Computed values

MnIn2O4 (space group Fd-3m), +1.5% biaxial strain in the (001) plane by PET-OMat-S (machine-learned potential) -> wavenumber of the lowest-lying optical phonon at the Brillouin zone centre (negative if imaginary) 76.25 cm-1
MgIrAs<sub>2</sub> (magnesium iridium arsenide) (space group R3m) by PET-OMAD-S (machine-learned potential) -> wavenumber of the lowest-lying optical phonon at the Brillouin zone centre (negative if imaginary) 41.10 cm-1
BiGeSbSe<sub>4</sub> (space group I-4m2) by PBE -> wavenumber of the lowest-lying optical phonon at the Brillouin zone centre (negative if imaginary) -116.7 cm-1
AsLiO<sub>3</sub> (space group R3m) by SevenNet-l3i5+D3(BJ) (machine-learned potential) (remark: doubtful: it relaxed to a cell whose proportions differ from the given one's by over 8%) -> wavenumber of the lowest-lying optical phonon at the Brillouin zone centre (negative if imaginary) -51.35 cm-1
SiO2 (space group P6322), at 4 GPa by PBEsol+D3(BJ) -> wavenumber of the lowest-lying optical phonon at the Brillouin zone centre (negative if imaginary) -94.82 cm-1
wurtzite CdTe (space group P63mc), at 1.5 GPa by PBEsol -> wavenumber of the lowest-lying optical phonon at the Brillouin zone centre (negative if imaginary) 24.06 cm-1
GeHfO<sub>4</sub> (space group Cmmm), [001] axis strained uniaxially by -0.8% by SevenNet-l3i5 (machine-learned potential) -> wavenumber of the lowest-lying optical phonon at the Brillouin zone centre (negative if imaginary) 137.8 cm-1
3R-MoSe<sub>2</sub> (space group R3m), -3% biaxial strain parallel to (0001) by GFN1-xTB (tight binding) (remark: doubtful: it relaxed to a cell whose proportions differ from the given one's by over 8%) -> wavenumber of the lowest-lying optical phonon at the Brillouin zone centre (negative if imaginary) 136.8 cm-1